Simulation summary

* the fcc Cu(111) / 7.5 Cl atoms per nm² / fcc Cu(111) junction, listed from the bottom up, close-packed rows parallel, the two leads aligned: PBEsol + Landauer transport (remark: the same calculation in r2SCAN missed its lab check on sharp joins of pure metals; an idealized interface) resistance-area product 2.92 fΩ m², mean probability of electron backscattering at the interface 76.5 %, Landauer G/A 0.2617 ×10¹⁵ S/m²